DFT (PBE) gives ordered Mg0.625Zn0.375S [R3m] a density of 3.390 g/cm³, a mean distance to the nearest neighbour of 2.588 Å, a lattice constant a of 3.645 Å, a lattice constant c of 73.34 Å and a mean distance from the S site to its 6 nearest neighbours of 2.601 Å.

DFT (PBE) gives Co6MnO8 [Fm-3m] (remark: not the ground state) a density of 5.923 g/cm³, a mean distance to the nearest neighbour of 2.020 Å, a lattice constant a of 8.442 Å and a mean distance from the Co site to its 6 nearest neighbours of 2.116 Å.

r2SCAN meta-GGA gives ZnGeAs2 [R3m] a density of 5.246 g/cm³, a mean distance to the nearest neighbour of 2.422 Å, a lattice constant a of 4.021 Å, a lattice constant c of 19.53 Å and a shortest distance from Zn to another atom of 2.389 Å. In the lab, ZnGeAs2 (chalcopyrite, I-42d) shows a density of 5.32 g/cm³.

DFT (PBEsol) predicts that Ru2Co [Fmmm] has a density of 11.21 g/cm³, a mean distance to the nearest neighbour of 2.515 Å, a lattice constant a of 2.693 Å, a lattice constant b of 4.420 Å, a lattice constant c of 13.00 Å and a mean distance from the Ru site to its 8 nearest neighbours of 2.578 Å.

DFT (PBEsol) predicts that Hf2GeSiSe2 [P-4m2] has a density of 9.499 g/cm³, a mean distance to the nearest neighbour of 2.685 Å, a lattice constant a of 3.621 Å, a lattice constant c of 8.209 Å and a mean distance from the Se site to its 4 nearest neighbours of 2.748 Å.

DFT (PBE) predicts that VCr3C4 [Pmmm] has a density of 6.125 g/cm³, a mean distance to the nearest neighbour of 2.043 Å, a lattice constant a of 2.905 Å, a lattice constant b of 4.110 Å, a lattice constant c of 5.790 Å and a mean distance from the C site to its 6 nearest neighbours of 2.052 Å.

DFT (PBE) gives Au [Fm-3m] a density of 17.98 g/cm³ and a lattice constant a of 4.175 Å. When it is measured, the density is 19.3 g/cm³ (pure) and a = 4.078 Å (fcc, 298 K).

DFT (PBEsol) gives L12 PdCu3 [Pm-3m] ((001) biaxial strain, ε = -3%) a density of 10.32 g/cm³, a mean distance to the nearest neighbour of 2.508 Å, a shortest distance from Pd to its first shell of neighbours of 2.508 Å, a longest distance from Pd to its first shell of neighbours of 2.599 Å and a strain normal to the (001) plane of 3.940 %.